gaseous CuCl(vtms), name: chloro(vinyltrimethylsilane)copper
functional: r²SCAN-D4//ωB97X-D3(BJ)
remark: not checked against measurements; the double hybrid and the other functionals disagree
vertical ionization potential: 8.88 eV
AIE (cation rearranges): 8.54 eV

gaseous Si(NH2)(OMe)3, name: aminotrimethoxysilane
functional: r²SCAN-D4//ωB97X-D3(BJ)
remark: not checked against measurements
vertical ionization potential: 9.08 eV
adiabatic IP: 8.62 eV

gaseous Si(nPr), name: propylsilicon
functional: CCSD(T)//ωB97X-D3(BJ)
remark: not checked against measurements
vertical ionization potential: 6.96 eV
adiabatic IP: 6.71 eV
EA (vertical): 0.79 eV
vertical detachment energy of the anion: 0.94 eV

gaseous MgClBr, name: bromochloromagnesium
functional: r²SCAN-D4//ωB97X-D3(BJ)
remark: this method's mean absolute error is over its lab check's limit
vertical ionization potential: 10.41 eV

gaseous AgS, name: silver monosulfide
functional: r²SCAN-D4//ωB97X-D3(BJ)
remark: not checked against measurements
vertical ionization potential: 8.49 eV
adiabatic IP: 8.49 eV
EA (vertical): 1.96 eV
electron affinity E(optimized neutral) − E(optimized anion): 1.98 eV
vertical detachment energy of the anion: 1.98 eV

gaseous WO2(NH2), name: amidodioxotungsten
functional: CCSD(T)//ωB97X-D3(BJ)
remark: not checked against measurements
vertical ionization potential: 9.12 eV
adiabatic IP: 8.58 eV
EA (vertical): 1.71 eV
electron affinity E(optimized neutral) − E(optimized anion): 1.91 eV
vertical detachment energy of the anion: 1.93 eV

gaseous BCl(NH2), name: amidochloroboron
functional: r²SCAN-D4//ωB97X-D3(BJ)
remark: not checked against measurements
vertical ionization potential: 8.49 eV
adiabatic IP: 6.97 eV
EA (vertical): 0.06 eV
electron affinity E(optimized neutral) − E(optimized anion): 0.44 eV
vertical detachment energy of the anion: 1.02 eV

gaseous MoCpBr, name: bromo(cyclopentadienyl)molybdenum
functional: r²SCAN-D4//ωB97X-D3(BJ)
remark: not checked against measurements
vertical ionization potential: 6.61 eV
adiabatic IP: 6.42 eV
EA (vertical): 0.75 eV
electron affinity E(optimized neutral) − E(optimized anion): 0.81 eV
vertical detachment energy of the anion: 0.79 eV

gaseous AlH2(PH3), name: dihydrido(phosphine)aluminium
functional: CCSD(T)//ωB97X-D3(BJ)
remark: not checked against measurements
vertical ionization potential: 6.63 eV
adiabatic IP: 5.89 eV
EA (vertical): 0.47 eV
electron affinity E(optimized neutral) − E(optimized anion): 0.83 eV
vertical detachment energy of the anion: 1.16 eV

gaseous SnCl3(NEt2), name: trichloro(diethylamido)tin
functional: PBE0-D3(BJ)//ωB97X-D3(BJ)
remark: not checked against measurements
vertical ionization potential: 8.62 eV
EA (vertical): 0.56 eV
electron affinity E(optimized neutral) − E(optimized anion): 1.93 eV
vertical detachment energy of the anion: 3.11 eV

gaseous GaMe3(AsH3), name: (arsine)trimethylgallium
functional: B2GP-PLYP-D3(BJ)//ωB97X-D3(BJ)
remark: not checked against measurements
vertical ionization potential: 9.00 eV
adiabatic IP: 7.97 eV

gaseous Zr(SiH3)(OMe)3, name: trimethoxo(silyl)zirconium
functional: B2GP-PLYP-D3(BJ)//ωB97X-D3(BJ)
remark: not checked against measurements
vertical ionization potential: 8.28 eV
adiabatic IP: 7.56 eV
electron affinity E(optimized neutral) − E(optimized anion): -0.05 eV
vertical detachment energy of the anion: 0.92 eV